Calculations on Ag on the Rh site (Ag_{Rh}) in tetragonal RuRhGa2 (P4/mmm) (1 out of 8) with PET-MAD-S 1.6 (machine-learned potential) yield a ΔE_sub of 1.50 eV.
Calculations on In on the Mn site (In_{Mn}) in tetragonal MnSe (P4/nmm) (1 out of 16) with LDA (remark: doubtful: it includes the strain energy of another functional's geometry) yield a ΔE_sub of 1.39 eV.
With optPBE-vdW, we obtain for Cr on the Bi site (Cr_{Bi}) in hexagonal Bi2Si3O9 (P6_3/m) (1 out of 4) a ΔE_sub of 0.19 eV.
With PET-OMat-S+D3(BJ) (machine-learned potential), we obtain for Te on the Se site (Te_{Se}) (site 2 of 3) in trigonal HfPt2S3Se3 (P3m1) (1 out of 12) a ΔE_sub of 0.87 eV.
Calculations on O substituting for N in Co3N (P6322) (1 in 6) with r²SCAN (remark: doubtful) yield a ΔE_sub of -1.25 eV.
Calculations on Ge on the Al site (Ge_{Al}) (next to 6 Ag and 4 Al) in monoclinic YAg7Al5 (C2) (1 out of 10) with AM05 (remark: doubtful: it includes the strain energy of another functional's geometry) yield a ΔE_sub of 0.45 eV.
Calculations on Pb substituting for Nb in NbS (P-3m1) (1 in 18) with PET-MAD-S 1.6 (machine-learned potential) yield a ΔE_sub of 3.06 eV.
Calculations on Co on the Cu site (Co_{Cu}) (site 5 of 5) in monoclinic PtCu5 (Cm) (1 out of 30) with r²SCAN yield a ΔE_sub of 0.42 eV.
With LDA, we obtain for Y on a lattice site (Y_{W}) in cubic W (Im-3m) (1 out of 32) (remark: doubtful: it includes the strain energy of another functional's geometry) a ΔE_sub of 1.79 eV.
With r²SCAN, we obtain for As on the Al site (As_{Al}) in rock-salt AlN (1 out of 27) a ΔE_sub of 7.29 eV.
Calculations on As on the P site (As_{P}) in tetragonal Hf4FeP (P4/mcc) (1 out of 4) with PBEsol yield a ΔE_sub of 0.57 eV.
With LDA, we obtain for S on the As site (S_{As}) (site 4 of 7) in monoclinic In8PAs7 (Cm) (1 out of 21) (remark: doubtful: it includes the strain energy of another functional's geometry) a ΔE_sub of -0.39 eV.
With PBEsol, we obtain for Si on the In site (Si_{In}) in 2H-InAs (1 out of 18) (remark: doubtful) a ΔE_sub of 0.85 eV.
Calculations on Al on the Pb site (Al_{Pb}) in alpha-PbO2 (Pbcn) (1 out of 8) with AM05 (remark: doubtful: it includes the strain energy of another functional's geometry) yield a ΔE_sub of -3.03 eV.
Calculations on Cs on the Ba site (Cs_{Ba}) in monoclinic BaMgSiS4 (P2_1/m) (1 out of 4) with AM05 yield a ΔE_sub of 2.58 eV.
With r²SCAN+SOC, we obtain for W on the Li site (W_{Li}) in tetragonal LiZr3 (I4/mmm) (1 out of 8) (remark: doubtful: it includes the strain energy of another functional's geometry) a ΔE_sub of 0.23 eV.
With MACE-MPA-0 (machine-learned potential), we obtain for Ti on the Y site (Ti_{Y}) (site 2 of 2) in rhombohedral CaY2ZrO6 (R3) (1 out of 8) a ΔE_sub of 2.07 eV.
With rev-vdW-DF2, we obtain for Se on the S site (Se_{S}) (site 2 of 2) in triclinic Y6SbP2S3 (P-1) (1 out of 9) (remark: doubtful: it includes the strain energy of another functional's geometry) a ΔE_sub of 0.61 eV.
Calculations on Cr on the Mo site (Cr_{Mo}) (next to 6 Se) in a sheet of NbMo2Se4Te2 (1 out of 6) with PBEsol (remark: doubtful: the cells may differ in a second way, such as a distortion that only some of them made, so their differences needn't come from the stated change) yield a ΔE_sub of 0.65 eV.
With MACE-MPA-0 (machine-learned potential), we obtain for Cl on the Br site (Cl_{Br}) in tetragonal CuGaBr4 (I-4) (1 out of 20) a ΔE_sub of -0.29 eV.
Calculations on Ga on the Al site (Ga_{Al}) in hexagonal SrAl2P2 (P6_3/mmc) (1 out of 12) with r²SCAN yield a ΔE_sub of 0.14 eV.
Calculations on Bi on the Sn site (Bi_{Sn}) (site 2 of 4) in trigonal VSn4S3Se7 (P3m1) (1 out of 12) with HSE06+D3(BJ) (remark: doubtful: it includes the strain energy of another functional's geometry) yield a ΔE_sub of 1.42 eV.
With r²SCAN+D3(BJ), we obtain for Ca on the Sn site (Ca_{Sn}) in 1T-SnSe2 (1 out of 9) a ΔE_sub of -0.94 eV.
With r²SCAN, we obtain for Sb on the Pb site (Sb_{Pb}) in triclinic Tl2Pb2Se3 (P-1) (1 out of 8) (remark: doubtful: it includes the strain energy of another functional's geometry) a ΔE_sub of 1.43 eV.